Simulation summary

PbCdOCl2 (P21/c) by r²SCAN -> rms vibrational amplitude of Pb in the a direction at 298 K 0.139 Å, root-mean-square displacement of lead atoms along b at 298 K 0.131 Å, Pb c-axis RMS displacement at 298 K 0.125 Å, rms vibrational amplitude of Cd in the a direction at 298 K 0.129 Å, root-mean-square displacement of cadmium atoms along b at 298 K 0.137 Å, Cd c-axis RMS displacement at 298 K 0.122 Å
AgRu2(P2O7)2 (P-1) by r²SCAN -> shortest P–O bond length 1.50 Å, shortest Ru–O bond length 1.96 Å, shortest Ag–O bond length 2.29 Å
Be4TeO7 (F-43m), at 300 K by r²SCAN -> wavenumber below which modes carry 50% of the heat in a polycrystal with 100 nm grains 177 cm-1, wavenumber below which modes carry 90% of the heat in a polycrystal with 100 nm grains 471 cm-1
ordered Cd0.75Zn0.25Te (P-43m), holes by PBEsol on HSE06 bands + SOC -> phonon cutoff energy 23 meV
Hf2TlC (P63/mmc) by r²SCAN -> vibrational free energy at 50 K 43 meV/atom, vibrational free energy at 100 K 39 meV/atom, vibrational free energy at 200 K 20 meV/atom, vibrational free energy at 298 K -9 meV/atom, vibrational free energy at 600 K -137 meV/atom, vibrational free energy at 1000 K -364 meV/atom
Zn2GeSiN4 (I-42m) by r²SCAN -> Zn c-axis RMS displacement at 298 K 0.061 Å, r.m.s. amplitude of thermal vibration of Zn transverse to the c-axis at T = 298 K 0.070 Å, Ge c-axis RMS displacement at 298 K 0.055 Å, r.m.s. amplitude of thermal vibration of Ge transverse to the c-axis at T = 298 K 0.053 Å, Si c-axis RMS displacement at 298 K 0.055 Å, r.m.s. amplitude of thermal vibration of Si transverse to the c-axis at T = 298 K 0.053 Å
rutile NiF2, calculated at 600 K by r2SCAN+U -> a-axis lattice thermal conductivity 6.5 W/(m·K), lattice thermal conductivity along [010] 6.5 W/(m·K), lattice thermal conductivity κl in the c direction 11 W/(m·K)
Nb3Ir (Pm-3n), calculated at 300 K by r²SCAN -> median mean free path of heat carriers 61 nm, median group velocity of heat-carrying phonons 2.6 km s⁻¹, thermal-conductivity-weighted median phonon lifetime 27 ps
CuAu-type NbIr by PBEsol + SOC -> energy below which phonons contribute half of the electrical resistivity at 77 K 11 meV
zircon-type YPO4, electrons by r2SCAN + SOC -> S at carrier concentration 1e+18 cm⁻³ and T = 900 K -819 uV/K, S at carrier concentration 1e+19 cm⁻³ and T = 900 K -621 uV/K, S at carrier concentration 1e+20 cm⁻³ and T = 900 K -423 uV/K, S at carrier concentration 1e+21 cm⁻³ and T = 900 K -229 uV/K
PrOI (P4/nmm), calculated at 300 K by r2SCAN+rVV10 -> phonon frequency at which cumulative κ_lat reaches 50% of the total 59 cm-1, phonon frequency at which cumulative κ_lat reaches 90% of the total 360 cm-1
Fe2Al9Si4O24 (C2/m) by r2SCAN+U (remark: has imaginary modes; may be too low, without LO-TO splitting) -> upper limit of the phonon spectrum 1012 cm-1
LiNbO3-type PbZnO3 (R3c) by HSE -> ion-clamped dielectric constant 5.53, index of refraction (n) 2.35, double refraction 0.064, reflectivity below the band gap 0.162, electronic polarizability 8.77 Å³ per formula unit
Sr4GeN4 (P21/c), calculated at 600 K by r²SCAN -> percentage ratio of third-order to harmonic forces under classical thermal sampling 24, 100 × τ_4ph⁻¹/τ_total⁻¹ for heat-carrying modes 12, percentage of lattice thermal conductivity from wave-like tunnelling 43
CdGeAsP (Cc), electrons by r2SCAN + SOC (remark: The undoped crystal's own electrons and holes change the coefficient by 10 μV/K or more up to 10¹⁸ per cm³ at 900 K, and the second set's often at heavier doping and lower temperature too. Those values hang on the gap, and on giving electrons and holes the same relaxation time. r2SCAN usually makes a gap too narrow. HSE06 gives these bands a gap of 1.06 eV) -> maximum power factor per unit relaxation time (PF/τ) at 300 K 1.4 ×10¹⁰ W/(m K² s), maximum power factor per unit relaxation time (PF/τ) at 600 K 11 ×10¹⁰ W/(m K² s), maximum power factor per unit relaxation time (PF/τ) at 900 K 33 ×10¹⁰ W/(m K² s)
ordered Hg0.25Cd0.75S (Pmn21), holes by r2SCAN + SOC -> S at carrier concentration 1e+18 cm⁻³ and T = 600 K 674 uV/K, S at carrier concentration 1e+19 cm⁻³ and T = 600 K 476 uV/K, S at carrier concentration 1e+20 cm⁻³ and T = 600 K 283 uV/K, S at carrier concentration 1e+21 cm⁻³ and T = 600 K 115 uV/K